Computed values

crystal & symmetry & functional & result \\
\hline
SrCaAu2In4 intermetallic & Amm2, no. 38 & DFT (r2SCAN) & unscreened intraband plasma energy 4.36 eV; minimum unscreened plasma energy over polarizations 3.98 eV; lowest plasmon energy 11.09 eV; plasmonic quality factor −ε_1/ε_2 at 633 nm 0.06; total solar absorptance of an opaque surface 39 %; visible transmittance T_vis at a film thickness of 10 nm 20 % \\
Y3RhIr2InSn2 & Amm2, no. 38 & DFT (r2SCAN) & C11 135 GPa; C12 106 GPa; C13 105 GPa; C22 170 GPa; C23 95.1 GPa; C33 175 GPa \\
calcium silver gallium fluoride CaAgGaF6 & P-31c, no. 163 & DFT (r2SCAN) & mean atomic volume 14.4 Å³/atom \\
Na2AgSbCl8 & P2/m, no. 10 & r2SCAN+rVV10 & Ag 4d orbital occupancy per atom 9.8; occupied Ag 4d band center relative to the valence band maximum -2.00 eV; Sb 5s orbital occupancy per atom 0.9; occupied Sb 5s band center relative to the valence band maximum -10.06 eV; Sb 5p orbital occupancy per atom 2.1; Cl 3p orbital occupancy per atom 5.5 \\
SrPdPtBi2 intermetallic & P21/m, no. 11 & r2SCAN+rVV10 & C46 -3.5 GPa \\
Y2Nb2Ge2C & I4/mmm, no. 139 & DFT (r2SCAN) & imaginary dielectric function ε_2 (interband only) at 0.5 eV 34; imaginary dielectric function ε_2 (interband only) at 0.75 eV 27; imaginary dielectric function ε_2 (interband only) at 1 eV 28; imaginary dielectric function ε_2 (interband only) at 1.25 eV 32; imaginary dielectric function ε_2 (interband only) at 1.5 eV 21; imaginary dielectric function ε_2 (interband only) at 2 eV 15 \\
magnesium titanium indium carbide MgTi4InC2 & P-6m2, no. 187 & DFT (r2SCAN) & EFG tensor eigenvalue V_zz for Mg -2.24 ×10²¹ V/m²; asymmetry parameter η of the Mg EFG tensor 0.00; unsigned quadrupole coupling constant (QCC) of Mg 10.8 MHz; highest nuclear quadrupole resonance frequency of magnesium 3.23 MHz; EFG tensor eigenvalue V_zz for In -23.9 ×10²¹ V/m²; asymmetry parameter η of the In EFG tensor 0.00 \\
Mg4In intermetallic & I4/m, no. 87 & DFT (r2SCAN) & C11 70.2 GPa; C12 29.1 GPa; C13 28.5 GPa; C33 74.6 GPa; C44 23.1 GPa; C66 19.0 GPa \\
sodium osmium oxide Na2OsO4 & P-62m, no. 189 & r2SCAN+SOC & spin-splitting energy ΔE (VB) 47 meV; conduction-band spin splitting 35 meV; spin-splitting coefficient α for conduction electrons 0.10 eV Å \\
lomonosovite (Na5Ti2Si2O9(PO4)) & - & DFT (r2SCAN) & mean atoms-in-molecules (AIM) basin volume for Na 8.5 Å³; mean atoms-in-molecules (AIM) basin volume for Ti 6.9 Å³; mean atoms-in-molecules (AIM) basin volume for Si 2.8 Å³; mean atoms-in-molecules (AIM) basin volume for P 2.8 Å³; mean atoms-in-molecules (AIM) basin volume for O 15.8 Å³ \\
SrPdGa2 & R-3m & DFT (r2SCAN) & unsigned quadrupole coupling constant (QCC) of Pd 80.4 MHz; highest nuclear quadrupole resonance frequency of palladium 24.1 MHz; EFG tensor eigenvalue V_zz for Ga 6.95 ×10²¹ V/m²; asymmetry parameter η of the Ga EFG tensor 0.00; unsigned quadrupole coupling constant (QCC) of Ga 28.7 MHz; highest nuclear quadrupole resonance frequency of gallium 14.4 MHz \\
calcium lanthanum copper germanide Ca2LaCu2Ge2 & R-3m, no. 166 & r2SCAN+rVV10 & CIELAB lightness 71; redness (a*) -3; colour coordinate b* 2; CIELAB chroma C* 4 \\
BaMg2Rh intermetallic & Cmcm, no. 63 & DFT (r2SCAN) & partial DOS of Ba 5d states at E_F per eV and Ba atom 0.86; partial DOS of Rh 4d states at E_F per eV and Rh atom 0.48 \\
CrPaZrO6 & P-31c & r2SCAN+U & Cr 3d orbital occupancy per atom 4.0; occupied Cr 3d band center relative to the valence band maximum -2.20 eV; Pa 6d orbital occupancy per atom 1.5; occupied Pa 6d band center relative to the valence band maximum -3.71 eV; Pa 5f orbital occupancy per atom 1.5; occupied Pa 5f band center relative to the valence band maximum -2.18 eV \\
Ti3Co2Pd intermetallic & P4/mmm, no. 123 & DFT (r2SCAN) & mean atoms-in-molecules (AIM) basin volume for Ti 10.2 Å³; mean atoms-in-molecules (AIM) basin volume for Co 16.7 Å³; mean atoms-in-molecules (AIM) basin volume for Pd 20.4 Å³ \\
Hf2TiNiPd3As4 & Pm & DFT (r2SCAN) & mean atoms-in-molecules (AIM) basin volume for Hf 13.5 Å³; mean atoms-in-molecules (AIM) basin volume for Ti 10.6 Å³; mean atoms-in-molecules (AIM) basin volume for Ni 12.7 Å³; mean atoms-in-molecules (AIM) basin volume for Pd 18.1 Å³; mean atoms-in-molecules (AIM) basin volume for As 20.6 Å³ \\